r²SCAN-D4//PBE0-D3(BJ) run on the gas-phase reaction Fe(iPr-amd)2 → Fe(iPr-amd) + iPr-amd, iPr-amd: N,N'-diisopropylacetamidinato (remark: not checked against measurements; a ground state's spin is unsure) finished: bond dissociation enthalpy at 298 K = 399.4 kJ/mol
rev-vdW-DF2 run on MoO2Br adsorbed on Mo(110) precovered with 10.7 O per nm², 1.12 nm² cell (remark: the layer rearranges into a higher form than its reference, and a lower one may exist; the layer has a lower arrangement that the search missed) finished: shortest bond from adsorbate Mo to surface Mo = 2.59 Å, shortest bond from adsorbate O to surface Mo = 2.04 Å, Mo-Br bond length within the adsorbate = 2.38 Å, longest Mo-O bond length within the adsorbate = 1.98 Å
PBEsol ΔSCF on r²SCAN+rVV10 geometries run on (-111)-oriented monoclinic HfO2 after surface hydroxylation (2.3 × 10¹⁴ terminal and 2.3 × 10¹⁴ bridging OH groups/cm²), Cl atom (in Cl2HHfO; bonded to Hf) of the adsorbed product of the step O-HfCl3* + H2O → O-HfCl2(OH)* + HCl (earlier: HfCl4 binds at O-H and loses Cl as HCl), surface coverage 0.76 nm⁻² (remark: not checked against measurements; the product may have lower forms) finished: core-level Cl 2p3/2 binding-energy shift (relative to Cl bonded to Hf in gaseous HfCl4) = -2.25 eV
ωB97M-V without VV10//ωB97X-D3(BJ) run on gaseous AgI, name: silver monoiodide (remark: not checked against measurements) finished: mean static electronic polarizability = 9.69 Å³